DFT results

compound; space group; case; functional; remark; result
SnO2 (P42/mnm) with Br on 2.08% of the O sites (1.1×10²¹ cm⁻³); -; periodic array of neutral dopants, at the undoped r2SCAN lattice, site symmetry m, no spin-orbit coupling; TASK on r²SCAN geometries; "the same calculation in HSE06 missed its lab check; another form is close in energy, and other methods may prefer it"; "band-filling shift of the absorption edge for as many electrons in the rigid bands of the dopant-free host 1.405 eV; optical effective mass of the undoped host in the rigid-band approximation at the same electron concentration 0.414 m_0; unscreened free-carrier plasma energy from rigid filling of the undoped host's conduction bands to the same electron concentration 1.96 eV"
Sn(NMe2)4 adsorbed on β-Si3N4(0001) with 6.0 OH and 6.0 NH per nm²; -; coverage 0.67 per nm², intact; r²SCAN+rVV10; the surface is metastable, as it has a lower form; "Q_Bader(adsorbate), net 0.18 e; adsorbate-induced shift of the vacuum level -1.36 eV"
SiO₂(101) surface (α-cristobalite) bearing 4.9 OH/nm² as single silanols; -; "reaction O-AlMe(OiPr)* + NH3 → O-Al(NH2)(OiPr)* + CH4 (co-reactant's ligand exchange; following O-H* + AlMe2(OiPr) → O-AlMe(OiPr)* + CH4; the grafted Al is bonded to one O and one OH of the surface), A = 1.63 nm² per surface cell"; transition-state theory on r²SCAN+rVV10; this method missed its lab check on barriers; "log10(k/s⁻¹) from the adsorbed state at 300 °C 0.2; log10(k/s⁻¹) from the adsorbed state at 400 °C 2.1"
solid NiCl₂; R-3m; etch reaction NiCl2(s) + CH3COOH(g) → NiCl(CH3COO)(g) + HCl(g); r²SCAN+rVV10; -; overall reaction energy per atom removed 2.75 eV
hydroxylated monoclinic ZrO2(-111), with 4.5 bridging OH per nm²; -; "reaction C4H9S* → C4H8 + S* + H* at a full inhibitor layer of butanethiol (bound by BuSH + OH* → C4H9S* + H2O; 3.0 per nm²), 1.33 nm² cell"; transition-state theory on rev-vdW-DF2//r²SCAN+rVV10; "r2SCAN+rVV10 missed its lab check on layers' densities and losses; with estimated vibrations"; log10[k₊ (s⁻¹)] for the forward reaction at 250 °C -7.5
clean Mo(110); -; "MoCl5 adsorbed on a full inhibitor layer of pyridine (bound by pyridine → C5H4N* + ½ H2; 4.6 per nm²), less one molecule per cell,, A = 1.54 nm² per cell"; transition-state theory on rev-vdW-DF2//r²SCAN+rVV10; "not checked against measurements; the adsorbed precursor is ionized, so this holds only at about one per cell; with estimated vibrations"; "Arrhenius activation energy of molecular desorption at 400 °C 1.84 eV; base-10 logarithm of the rate constant for desorption of the intact molecule in s⁻¹ at 250 °C -1.0; base-10 logarithm of the rate constant for desorption of the intact molecule in s⁻¹ at 400 °C 3.0; base-10 logarithm of the rate constant for desorption of the intact molecule in s⁻¹ at 550 °C 5.5"
ZrN; Fm-3m; interstitial F, most stable site, F next to 4 Zr and 4 N, F taken from F2 gas; RPBE on rescaled r²SCAN geometries; not checked against measurements; "solution energy E_sol excluding zero-point energy 0.48 eV; ZPE-corrected solution energy (ZPE from r2SCAN) 0.55 eV"
solution-phase reaction HF + Ga(OH)₂(NH₂)(H₂O) → NH₃ + GaF(OH)₂(H₂O) (solvent: water); -; 1 mol dm⁻³ in pure water, undissociated forms, no explicit solvent; LC-ωPBE-D3(BJ)/SMD//B3LYP-D4; "checked against only a few measurements; the continuum hydrates HF too weakly"; G(products) − G(reactants) at 25 °C 3.2 kJ mol⁻¹
gas-phase ion-pair process e⁻ + Lu(OH)₃ → Lu(OH)₂⁺ + OH⁻ + e⁻; -; -; r²SCAN-D4//ωB97X-D3(BJ); not checked against measurements; thermochemical onset at 0 K 9.50 eV
a 6-atom Al cluster on TiN(111), with a full layer of O in the places of the next N; -; lowest form found, unreacted with the surface; RPBE; "the same calculation in r2SCAN+rVV10 missed its lab check; a larger cell may hold a lower, longer shape; an idealized termination"; "energy gain per atom on clustering of isolated adatoms (positive if clustering is favorable) -0.16 eV; single-atom removal energy, referenced to an isolated adatom on the surface -0.32 eV; E_form per atom (vs. bulk metal) 0.32 eV; E_b/n relative to isolated gas-phase atoms (positive = bound) 2.84 eV; binding energy relative to separate adsorbed clusters of 4 and 2 atoms (positive if bound) -0.56 eV; binding energy relative to separate adsorbed clusters of 3 and 3 atoms (positive if bound) -0.07 eV"
an interstitial O2 molecule in amorphous In-Ga-Zn oxide (In:Ga:Zn = 3:1:2); -; charge 0, as a triplet O2 molecule, with O bonded to no metal, and O bonded to no metal; r2SCAN; a learned potential made the glass; "O–O bond length 1.213 Å; harmonic wavenumber of the highest localised defect vibration (host immobilised) 1499 1/cm; average Bader charge of those O atoms -0.09 e"
gaseous ZnMe; -; -; ωB97M-V//PBE0-D3(BJ); -; ground-state 2S+1 2
amorphous indium gallium zinc oxide with an atomic ratio of In:Ga:Zn = 1:1:2; -; "Zn atom (bonded to 4 O; 3.21 Å from the defect) at an O vacancy holding one H (charge -1; as H on metal; the missing O was bonded to 1 Ga and 2 Zn; nearest metals Ga at 1.8 Å, Zn at 2.0 Å, Zn at 2.6 Å, Zn at 3.2 Å and Zn at 3.7 Å)"; HSE06 on r²SCAN geometries; "such values missed their lab check; a learned potential made the glass; it may ionize in a larger cell; metals trap two of the electrons, and in HSE06 such forms are almost never as stable as charge +1; includes a lasting rearrangement of the glass"; ⁶⁷Zn NQCC (C_Q) 16.4 MHz
the gas-phase reaction ReI → Re + I; -; -; PBE0-D3(BJ); a ground state's spin is unsure; "enthalpy of bond dissociation at 298 K 223.1 kJ mol⁻¹; reaction entropy at 298 K and 1 bar 81 J/(mol K)"
Zr_i in amorphous Ta₃₆Si₁₄N₅₀; -; starting positions at the largest voids, after relaxation, mean over sites; PBEsol on r²SCAN geometries; "the same calculation in r2SCAN missed its lab check; a learned potential made the glass; the glass settled further at some sites; single hops understate the barrier to diffusion"; "smallest single-jump activation barrier 1.86 eV; solution energy at the saddle point of the lowest-barrier hop, relative to bulk Zr -0.31 eV"
amorphous indium gallium zinc oxide with an atomic ratio of In:Ga:Zn = 1:3:2; -; "Ga atom (bonded to 4 O; 2.74 Å from the defect) at interstitial H (charge -1; as a hydroxyl; nearest metals Ga at 2.4 Å, Zn at 2.5 Å, Zn at 2.5 Å, Zn at 2.7 Å and Ga at 2.7 Å)"; r2SCAN; "such values missed their lab check; a learned potential made the glass; metals trap two of the electrons, and in HSE06 such forms are almost never as stable as charge +1; includes a lasting rearrangement of the glass; the sign means little, as η is near 1"; "⁷¹Ga C_Q -10.8 MHz; quadrupolar asymmetry 0.97"